First-principles data

Calculations on an F atom (bonded to N, and to Hf of the surface) of intact adsorbed NF3 on clean (001) face of HfO2 in the monoclinic phase (adsorbed at an areal density of 0.95/nm²) with HSE06 ΔSCF on r²SCAN+rVV10 geometries (remark: its lab check passed, but had no case like this; the surface is metastable, as it has a lower form; at best metastable, as a reacted form is lower; less sure, as electrons probably drifted into a level that the hole pulls down) yield a F 1s core-level binding energy (CLBE, from the surface's pre-adsorption vacuum level, aligned to one measured peak) of 693.12 eV.